First-principles data

1. NiCu in P3m1, No. 156, at a pressure of 4 GPa: DFT (LDA) mean density of states in a window of roughly ±0.2 eV centred on EF 1.119 states/eV per atom, mean magnitude of the group velocity on the Fermi surface 2.510 10⁵ m/s, spin polarisation near the Fermi level -54.60 %, largest on-site spin moment 0.382 μB
2. CaAg2PbSSe3 in P1, at 1.5 GPa: DFT-PBEsol mean density of states in a window of roughly ±0.2 eV centred on EF 0.475 states/eV per atom
3. WTa₂S₄Se₂ in P-6m2, No. 187, -4.5% (0001) biaxial strain: HSE06+D3(BJ) mean density of states in a window of roughly ±0.2 eV centred on EF 0.346 states/eV per atom
4. AgSnBi in Cm, No. 8: DFT-r2SCAN mean density of states in a window of roughly ±0.2 eV centred on EF 0.267 states/eV per atom, mean magnitude of the group velocity on the Fermi surface 5.906 10⁵ m/s
5. In4NPSb2 in R3m: DFT-PBEsol mean density of states in a window of roughly ±0.2 eV centred on EF 0.178 states/eV per atom
6. W₂Mo₂Ni in P1, No. 1, +1.5% (001) biaxial strain: DFT-PBEsol (remark: doubtful: it relaxed to a cell whose proportions differ from the given one's by over 8%) mean density of states in a window of roughly ±0.2 eV centred on EF 1.012 states/eV per atom, strain energy 5.312 meV/atom, mean in-plane stress σ∥ (positive = tensile) 3.980 GPa
7. W₄CuAgGa₂ in Pm, No. 6, +3% (001) biaxial strain: DFT-r2SCAN mean density of states in a window of roughly ±0.2 eV centred on EF 0.376 states/eV per atom, strain energy 24.43 meV/atom, mean in-plane stress σ∥ (positive = tensile) 8.305 GPa
8. MoSn₂S₂Se₄ in P3m1, No. 156, at a pressure of 1.5 GPa: r²SCAN+rVV10 mean density of states in a window of roughly ±0.2 eV centred on EF 0.172 states/eV per atom
9. Mg₃LuTe₄ in Cmmm, No. 65: WC mean density of states in a window of roughly ±0.2 eV centred on EF 0.354 states/eV per atom
10. TlGa₂ in I4/mmm, No. 139: DFT (LDA) mean density of states in a window of roughly ±0.2 eV centred on EF 0.414 states/eV per atom, mean magnitude of the group velocity on the Fermi surface 12.22 10⁵ m/s
11. La4IrSeS2 in P2/m, +2.4% uniaxial strain along [001], other dimensions held: DFT-r2SCAN mean density of states in a window of roughly ±0.2 eV centred on EF 0.667 states/eV per atom, strain energy 4.663 meV/atom, uniaxial stress σ (positive in tension) 2.383 GPa
12. NbAu in P4/mmm, +2% biaxial strain in the (001) plane: DFT-HSE06 mean density of states in a window of roughly ±0.2 eV centred on EF 0.589 states/eV per atom, mean magnitude of the group velocity on the Fermi surface 6.726 10⁵ m/s, strain energy 13.23 meV/atom, mean in-plane stress σ∥ (positive = tensile) 5.630 GPa
13. Ti₂Cu₃ in I4/mmm, No. 139, ε_biax = +1% in the (001) plane, all other strains zero: DFT-HSE06 mean density of states in a window of roughly ±0.2 eV centred on EF 0.414 states/eV per atom, spin polarisation near the Fermi level -8.79 %
14. CaPtN in P4₂/mmc, No. 131: DFT-r2SCAN mean density of states in a window of roughly ±0.2 eV centred on EF 0.285 states/eV per atom, Hill-averaged shear modulus GH 49.16 GPa, VRH-averaged elastic modulus E 129.3 GPa, C11 336.3 GPa, C12 99.76 GPa, C13 49.25 GPa
15. elemental bromine in I4/mmm, No. 139: r²SCAN+D3(BJ) mean density of states in a window of roughly ±0.2 eV centred on EF 0.420 states/eV per atom, mean magnitude of the group velocity on the Fermi surface 12.99 10⁵ m/s
16. niobium gallium carbide MAX phase: WC mean density of states in a window of roughly ±0.2 eV centred on EF 0.437 states/eV per atom
17. SrMgPd₂Cd in I-4m2, No. 119: DFT-PBEsol mean density of states in a window of roughly ±0.2 eV centred on EF 0.379 states/eV per atom
18. Ba₂CoPO₆ in Fm-3m, No. 225, in the Sr₂CoPO₆ lattice: MS-B86bl mean density of states in a window of roughly ±0.2 eV centred on EF 0.407 states/eV per atom, spin polarisation near the Fermi level -99.96 %, largest on-site spin moment 2.840 μB
19. Nb₃WCN₂ in Imm2, No. 44: DFT-r2SCAN mean density of states in a window of roughly ±0.2 eV centred on EF 0.339 states/eV per atom
20. Mg3NbAu4 in P4/mmm: OFR2 mean density of states in a window of roughly ±0.2 eV centred on EF 0.404 states/eV per atom
21. BaNiGa₂ in Cmcm, No. 63, +3.38% shear, axes [001] and [010]: r²SCAN+SOC mean density of states in a window of roughly ±0.2 eV centred on EF 0.564 states/eV per atom
22. iridium monosilicide in P2₁/c, No. 14, +1.2% (001) biaxial strain: DFT-r2SCAN mean density of states in a window of roughly ±0.2 eV centred on EF 0.083 states/eV per atom, strain energy 4.775 meV/atom, mean in-plane stress σ∥ (positive = tensile) 4.557 GPa
23. MgZr₃Pt₂ in P4/mmm, No. 123: MS-PBEl mean density of states in a window of roughly ±0.2 eV centred on EF 0.907 states/eV per atom
24. TaHf₂C₂ in R-3m, No. 166: DFT-r2SCAN mean density of states in a window of roughly ±0.2 eV centred on EF 0.660 states/eV per atom